Computed values

* clean Ta(110), ordered monolayer of the amine C18H39N (R-NH2 → RNH2*, R = octadecyl), molecular coverage 4.35 nm⁻², 1 per periodic cell: rev-vdW-DF2 (remark: this kind of calculation missed its lab check) monolayer thickness (top atom of the uncoated surface to top atom of the molecules, excluding H) 21.3 angstrom
* unmodified RuO₂ (110) surface, ordered monolayer of C6H6O (R-OH → RO* + H*, R = phenyl, H* on a surface anion), molecular coverage 3.4 nm⁻², 2 per periodic cell: rev-vdW-DF2 (remark: this kind of calculation missed its lab check; r2SCAN+rVV10's magnetism here may be an artefact; without spin, though the layer may be magnetic) monolayer thickness (top atom of the uncoated surface to top atom of the molecules, excluding H) 3.6 angstrom
* clean Nb(110), ordered monolayer of the phosphonic acid C4H11O3P (R-PO(OH)2 → RPO3H* + ½ H2, R = butyl), molecular coverage 3.72 nm⁻², 2 per periodic cell: rev-vdW-DF2 (remark: this kind of calculation missed its lab check) monolayer thickness (top atom of the uncoated surface to top atom of the molecules, excluding H) 6.9 angstrom
* bare ZrN(100), ordered monolayer of the amine C6H7N (R-NH2 → RNH2*, R = phenyl), 4.77 molecules per nm², 2 per cell: rev-vdW-DF2 (remark: this kind of calculation missed its lab check) monolayer thickness (top atom of the uncoated surface to top atom of the molecules, excluding H) 6.0 angstrom
* unmodified RuAl (110) surface, ordered monolayer of the phosphonic acid C10H6F17O3P (R-PO(OH)2 → RPO3H* + ½ H2, R = 1H,1H,2H,2H-perfluorodecyl), molecular coverage 3.19 nm⁻², 2 per periodic cell: rev-vdW-DF2 (remark: this kind of calculation missed its lab check; r2SCAN+rVV10's magnetism here may be an artefact) monolayer thickness (top atom of the uncoated surface to top atom of the molecules, excluding H) 14.5 angstrom
* clean Pt(111), ordered monolayer of the amine C4H11N (R-NH2 → RNH2*, R = butyl), molecular coverage 5 nm⁻², 1 per periodic cell: rev-vdW-DF2 (remark: this kind of calculation missed its lab check) monolayer thickness (top atom of the uncoated surface to top atom of the molecules, excluding H) 6.5 angstrom
* unmodified AlN (10-10) surface, ordered monolayer of the amine C6H7N (R-NH2 → RNH2*, R = phenyl), molecular coverage 2.59 nm⁻², 2 per periodic cell: rev-vdW-DF2 (remark: this kind of calculation missed its lab check; protons moved, so the layer isn't quite the equation's product) monolayer thickness (top atom of the uncoated surface to top atom of the molecules, excluding H) 3.7 angstrom
* bare hexagonal La2O3(0001), ordered monolayer of the phosphonic acid C6H7O3P (R-PO(OH)2 → RPO3H* + H*, R = phenyl, H* on a surface anion), 2.99 molecules per nm², 2 per cell: rev-vdW-DF2 (remark: this kind of calculation missed its lab check; protons moved, so the layer isn't quite the equation's product; includes a rearrangement of the surface) monolayer thickness (top atom of the uncoated surface to top atom of the molecules, excluding H) 6.3 angstrom
* bare rutile SnO₂(110), ordered monolayer of the thiol C12H10S (R-SH → RS* + H*, R = biphenyl-4-yl, H* on a surface anion), molecular coverage 3.11 nm⁻², 2 per periodic cell: rev-vdW-DF2 (remark: this kind of calculation missed its lab check; sensitive to the slab's thickness) monolayer thickness (top atom of the uncoated surface to top atom of the molecules, excluding H) 7.0 angstrom
* clean Cu(110), ordered monolayer of the phosphonic acid C8H19O3P (R-PO(OH)2 → RPO3H* + ½ H2, R = octyl), molecular coverage 3.19 nm⁻², 2 per periodic cell: rev-vdW-DF2 (remark: this kind of calculation missed its lab check) monolayer thickness (top atom of the uncoated surface to top atom of the molecules, excluding H) 9.0 angstrom
* clean Ir(111), ordered monolayer of the thiol C6H5F9S (R-SH → RS* + ½ H2, R = 1H,1H,2H,2H-perfluorohexyl), molecular coverage 2.62 nm⁻², 1 per periodic cell: rev-vdW-DF2 (remark: this kind of calculation missed its lab check) monolayer thickness (top atom of the uncoated surface to top atom of the molecules, excluding H) 7.7 angstrom
* bare m-HfO₂(001) surface, ordered monolayer of the carboxylic acid C7H5F9O2 (R-COOH → RCOO* + H*, R = 1H,1H,2H,2H-perfluorohexyl, H* on a surface anion), molecular coverage 1.9 nm⁻², 1 per periodic cell: rev-vdW-DF2 (remark: this kind of calculation missed its lab check; includes a rearrangement of the surface) monolayer thickness (top atom of the uncoated surface to top atom of the molecules, excluding H) 5.4 angstrom
* bare tetragonal SrTiO3(001), TiO2-ended, ordered monolayer of the sulfonic acid C6H6O3S (R-SO3H → RSO3* + H*, R = phenyl, H* on a surface anion), molecular coverage 2.2 nm⁻², 2 per periodic cell: rev-vdW-DF2 (remark: this kind of calculation missed its lab check) monolayer thickness (top atom of the uncoated surface to top atom of the molecules, excluding H) 4.2 angstrom
* clean Al(111), ordered monolayer of the phosphonic acid C6H7O3P (R-PO(OH)2 → RPO3H* + ½ H2, R = phenyl), molecular coverage 3.63 nm⁻², 1 per periodic cell: rev-vdW-DF2 (remark: this kind of calculation missed its lab check) monolayer thickness (top atom of the uncoated surface to top atom of the molecules, excluding H) 6.8 angstrom
* bare w-ZnO(10-10), ordered monolayer of the carboxylic acid C8H8O2 (R-COOH → RCOO* + H*, R = benzyl, H* on a surface anion), molecular coverage 3.98 nm⁻², 2 per periodic cell: rev-vdW-DF2 (remark: this kind of calculation missed its lab check) monolayer thickness (top atom of the uncoated surface to top atom of the molecules, excluding H) 6.9 angstrom
* bare CoSi2(111), ending in a Si-Co-Si trilayer, ordered monolayer of the carboxylic acid C7H6O2 (R-COOH → RCOO* + ½ H2, R = phenyl), 3.28 molecules per nm², 2 per cell: rev-vdW-DF2 (remark: this kind of calculation missed its lab check) monolayer thickness (top atom of the uncoated surface to top atom of the molecules, excluding H) 6.4 angstrom
* bare rutile GeO2(110), ordered monolayer of the sulfonic acid C8H18O3S (R-SO3H → RSO3* + H*, R = octyl, H* on a surface anion), 2.8 molecules per nm², 1 per cell: rev-vdW-DF2 (remark: this kind of calculation missed its lab check; sensitive to the slab's thickness) monolayer thickness (top atom of the uncoated surface to top atom of the molecules, excluding H) 7.1 angstrom
* clean Co(0001), ordered monolayer of the amine C10H6F17N (R-NH2 → RNH2*, R = 1H,1H,2H,2H-perfluorodecyl), molecular coverage 3.17 nm⁻², 1 per periodic cell: rev-vdW-DF2 (remark: this kind of calculation missed its lab check) monolayer thickness (top atom of the uncoated surface to top atom of the molecules, excluding H) 12.2 angstrom
* bare m-ZrO₂(001) surface, ordered monolayer of the thiol C6H6S (R-SH → RS* + H*, R = phenyl, H* on a surface anion), molecular coverage 3.73 nm⁻², 1 per periodic cell: rev-vdW-DF2 (remark: this kind of calculation missed its lab check) monolayer thickness (top atom of the uncoated surface to top atom of the molecules, excluding H) 4.4 angstrom
* bare Ni(111), ordered monolayer of the amine C8H19N (R-NH2 → RNH2*, R = octyl), 4.81 molecules per nm², 1 per cell: rev-vdW-DF2 (remark: this kind of calculation missed its lab check) monolayer thickness (top atom of the uncoated surface to top atom of the molecules, excluding H) 10.8 angstrom
* pristine (1-102) face of the α polymorph of Al₂O₃, ordered monolayer of the thiol C8H18S (R-SH → RS* + H*, R = octyl, H* on a surface anion), molecular coverage 4.11 nm⁻², 1 per periodic cell: rev-vdW-DF2 (remark: this kind of calculation missed its lab check) monolayer thickness (top atom of the uncoated surface to top atom of the molecules, excluding H) 9.0 angstrom
* unmodified TiN (100) surface, ordered monolayer of the thiol C11H22S (R-SH → RS* + ½ H2, R = undec-10-enyl), molecular coverage 4.48 nm⁻², 2 per periodic cell: rev-vdW-DF2 (remark: this kind of calculation missed its lab check) monolayer thickness (top atom of the uncoated surface to top atom of the molecules, excluding H) 13.4 angstrom
* 4H-SiC(0001) slab whose top Si atoms each carry one OH, ordered monolayer of the aminosilane C6H17NSi (O-H* + R-SiMe2(NMe2) → O-SiMe2R* + HNMe2, R = ethyl), molecular coverage 2.44 nm⁻², 1 per periodic cell: rev-vdW-DF2 (remark: this kind of calculation missed its lab check; on the hexagonally stacked one of this polytype's two terraces) monolayer thickness (top atom of the uncoated surface to top atom of the molecules, excluding H) 4.1 angstrom